Crystal & Theory & Remark & Work function of the separated electrode [eV] & Work of adhesion Wad for rigid separation [J/m2] \\
\hline
ZrO2/crystalline Nb3AlN4 interface, with 2 interfacial O atoms per nm² & r2SCAN meta-GGA & a learned potential made the glass & 4.506 & 3.253 \\
TcY on amorphous Al2O3 & r2SCAN meta-GGA & a learned potential made the glass & 2.867 & 3.282 \\